- one Si atom on free-standing monolayer h-BN with a single N vacancy, the relaxed defect's two sides differ, and one is called the upper, at the transition state for passing through: RPBE-D3(0) on r²SCAN+rVV10 geometries magnetic moment from the integrated net spin density 1 Bohr magnetons
- a vacancy of S beside a vacancy of S in the same plane in free-standing monolayer SnS (puckered): DFT-HSE06 (remark: the same atoms are lower as another defect; such sites, shapes and spins missed their lab check) total spin magnetization for charge state +2 0.0 Bohr magnetons, total spin magnetization for charge state +1 1 Bohr magnetons, total spin magnetization for charge state 0 0.0 Bohr magnetons, total spin magnetization for charge state -1 1 Bohr magnetons, total spin magnetization for charge state -2 0.0 Bohr magnetons
- C-for-O substitution with extra F near the interface of a-SiO2 capping a-InGaZnO4 (model 2), 2.0 Å from interface 1 on the amorphous InGaZnO4 side: DFT-HSE06 (remark: one site in one model) total spin moment in charge state +2 1 Bohr magnetons, highest Hirshfeld atomic spin density, on C, q = +2 0.34 Bohr magnetons
- Al substituting for Zn, with H added, near the a-HfO2/a-InGaZn4O7 interface, 6.8 Å from interface 1 on the amorphous InGaZn4O7 side: DFT-HSE06 (remark: one site in one model) total spin moment in charge state +2 0.00 Bohr magnetons